Simulation summary

Within PBE, ordered NiPt3Ge0.5Si1.5 [Pm] is found to have a mean distance from Ni to its 13 nearest neighbours of 2.849 Å and a mean distance from Pt to its 13 nearest neighbours of 2.860 Å.